Ca2Pt4Al3Si [P-4m2] was studied in HSE06, where its average DOS within approximately ±0.4 eV of the Fermi level equals 0.376 states/eV per atom.
Within r2SCAN, a neutral Pd vacancy (6-fold site) in Pd5CuSe8 [I-4m2] (28-atom cell) is found to have an average DOS within approximately ±0.4 eV of the Fermi level of 0.525 states/eV per atom.
Pb substituting for Ag in ScAg4 [I4/m] (25% Pb) was studied in BLYP (remark: doubtful: the average over energy may be far from the value at the Fermi level itself, and can even change the other way), where its average DOS within approximately ±0.4 eV of the Fermi level equals 0.468 states/eV per atom.
Within r2SCAN+rVV10, Pb substituting for Sn (6-fold site) in Ir2PdSn4 [R-3m] (1 in 16) is found to have an average DOS within approximately ±0.4 eV of the Fermi level of 0.397 states/eV per atom.
Within r2SCAN, cubic YZrMo4 [F-43m] is found to have an average DOS within approximately ±0.4 eV of the Fermi level of 0.865 states/eV per atom.
Within optB88-vdW, monoclinic Y2CuSe [P2_1/m] is found to have an average DOS within approximately ±0.4 eV of the Fermi level of 0.693 states/eV per atom.
triclinic AgAuIn2Te8 [P-1] was studied in HSE12s, where its average DOS within approximately ±0.4 eV of the Fermi level equals 0.222 states/eV per atom.
Within r2SCAN, neutral H(i) in tetragonal CrCo2Ga [P4/mmm] (32-site supercell) is found to have an average DOS within approximately ±0.4 eV of the Fermi level of 0.761 states/eV per atom.
Br(Te) (site 3 of 4) in monoclinic ordered W0.75Mo0.25SeTe [Pm] (doped with 25% bromine) was studied in r2SCAN+D3(BJ), where its average DOS within approximately ±0.4 eV of the Fermi level equals 0.247 states/eV per atom.
tetragonal Ni12Sn3Sb [P4/mmm] was studied in AM05, where its average DOS within approximately ±0.4 eV of the Fermi level equals 0.623 states/eV per atom.
CrMnCoSi [F-43m] was studied in r2SCAN+rVV10 (remark: doubtful: the run may have ended in a false, metastable or unconverged electronic or spin state), where its average DOS within approximately ±0.4 eV of the Fermi level equals 0.411 states/eV per atom, its spin polarization near E_F equals 43.78 % and its highest spin moment of any atom equals 3.523 μ_B.
Within r2SCAN+D3(BJ), neutral V(Zn) (4-fold site) in tetragonal ordered BaMg0.5Zn1.5Au2 [P-4m2] (30-site supercell) is found to have an average DOS within approximately ±0.4 eV of the Fermi level of 0.463 states/eV per atom.
Zr(Hf) (14-fold site) in trigonal Hf2NiCu3Al2 [P3m1] (on 1 of 8 sublattice sites) was studied in r2SCAN+SOC, where its average DOS within approximately ±0.4 eV of the Fermi level equals 0.401 states/eV per atom.
Within GFN1-xTB (tight binding), a neutral Se vacancy (site 1 of 3) in Ti5Se8 [C2/m] (26-atom cell) (remark: doubtful: it relaxed to a cell whose proportions differ from the given one's by over 8%) is found to have an average DOS within approximately ±0.4 eV of the Fermi level of 2.622 states/eV per atom.
monoclinic PtSbAs [P2_1/c] was studied in LDA, where its average DOS within approximately ±0.4 eV of the Fermi level equals 0.227 states/eV per atom.
Mg substituting for Ti (site 2 of 4) in Ti5NbC3 [C2/m] (1 in 20) was studied in HSE06, where its average DOS within approximately ±0.4 eV of the Fermi level equals 0.418 states/eV per atom.
Within HISS, BaMg4GeSi2 [P4/mmm] is found to have an average DOS within approximately ±0.4 eV of the Fermi level of 0.104 states/eV per atom.
A neutral V-on-Ti antisite in TiV2Ru [F-43m] (32-atom cell) was studied in MGGAC, where its average DOS within approximately ±0.4 eV of the Fermi level equals 1.127 states/eV per atom.
N(B) in hexagonal MnB2 [P6/mmm] (on 1 of 16 sublattice sites) was studied in PBEsol, where its average DOS within approximately ±0.4 eV of the Fermi level equals 0.371 states/eV per atom, its total spin magnetic moment of the cell equals 0.000 μ_B and its highest spin moment of any atom equals 2.115 μ_B.
Neutral V(Ni) (next to 4 In and 8 Ni) in tetragonal TaNi6In [P4/mmm] (32-site supercell) was studied in BEEF-vdW (remark: doubtful: the average over energy may be far from the value at the Fermi level itself, and can even change the other way), where its average DOS within approximately ±0.4 eV of the Fermi level equals 0.435 states/eV per atom.
Within r2SCAN, rhombohedral LaIrAl2 [R3m] is found to have an average DOS within approximately ±0.4 eV of the Fermi level of 0.657 states/eV per atom.
Within r2SCAN+SOC, neutral V(Cu) (site 2 of 3) in tetragonal Sr2Cu4AlGe3 [P-4m2] (30-site supercell) is found to have an average DOS within approximately ±0.4 eV of the Fermi level of 0.422 states/eV per atom.
Within vdW-DF3-opt1, As(Si) in tetragonal Co2CuSi2 [P4/mbm] (on 1 of 12 sublattice sites) is found to have an average DOS within approximately ±0.4 eV of the Fermi level of 0.343 states/eV per atom.
Lu substituting for Y in YSc2AlC [P4/mmm] (1 in 8) was studied in r2SCAN+SOC (remark: doubtful: the average over energy may be far from the value at the Fermi level itself, and can even change the other way), where its average DOS within approximately ±0.4 eV of the Fermi level equals 0.292 states/eV per atom.
Within AM05, monoclinic Rh3GeBi2 [Cm] is found to have an average DOS within approximately ±0.4 eV of the Fermi level of 0.546 states/eV per atom.
Nb(Mo) (next to 12 Al) in orthorhombic ordered W0.5Mo1.5CuAl5 [Cmmm] (on 1 of 6 sublattice sites) was studied in r2SCAN, where its average DOS within approximately ±0.4 eV of the Fermi level equals 0.192 states/eV per atom.
Within PBEsol, W(Sc) in NiAs-type ScTe (doped with 25% tungsten) is found to have an average DOS within approximately ±0.4 eV of the Fermi level of 0.804 states/eV per atom.
Neutral N(i) in hexagonal IrCo6Pt [P-6m2] (24-site supercell) was studied in HSEsol, where its average DOS within approximately ±0.4 eV of the Fermi level equals 0.310 states/eV per atom, its spin polarization near E_F equals -35.14 % and its highest spin moment of any atom equals 2.223 μ_B.
Cd(Al) (next to 6 Al and 8 Ni) in tetragonal PtNi2CuAl4 [P4mm] (on 1 of 16 sublattice sites) was studied in optB86b-vdW, where its average DOS within approximately ±0.4 eV of the Fermi level equals 0.355 states/eV per atom.
Within r2SCAN+rVV10, rhombohedral NiGaSnSiO6 [R3] is found to have an average DOS within approximately ±0.4 eV of the Fermi level of 0.221 states/eV per atom, a spin polarization near E_F of -20.50 % and a highest spin moment of any atom of 1.644 μ_B.
hexagonal MgCo6SbAs3 [P-6m2] was studied in r2SCAN, where its average DOS within approximately ±0.4 eV of the Fermi level equals 0.538 states/eV per atom, its spin polarization near E_F equals -5.58 % and its highest spin moment of any atom equals 1.233 μ_B.
S(O) (next to 6 Cd) in monoclinic ordered Cd0.8Hg0.2O [C2/m] (on 1 of 15 sublattice sites) was studied in HSE06, where its average DOS within approximately ±0.4 eV of the Fermi level equals 0.086 states/eV per atom.